Computed values

Compound & Space group & Theory & Result \\
\hline
rhombohedral WSc₆O₁₂ & #148 & DFT-r2SCAN & D_calc 4.95 g/cm³; decomposition energy (negative if stable) 74 meV/atom; cohesive energy (E_coh) 6.96 eV per atom \\
tetragonal BiLa₃O₄ & #123 & DFT-r2SCAN & D_calc 6.41 g/cm³; decomposition energy (negative if stable) 124 meV/atom; cohesive energy (E_coh) 6.27 eV per atom; electronic density of states at the Fermi level N(EF) 0.30 per eV per atom \\